DFT results

Within r2SCAN, CdTe (ε_[001] = +1%, uniaxial) is found to have a ρ of 5.641 g/cc, an avg. NN distance rNN of 2.842 Å, a min. Cd–1NN distance of 2.842 Å, a maximum first-shell Cd–neighbour separation r_max of 2.842 Å and a mean strain normal to the load axis of -0.402 %. Experiment gives unstrained CdTe (cubic, F-43m) a density of 5.86 g/cm³.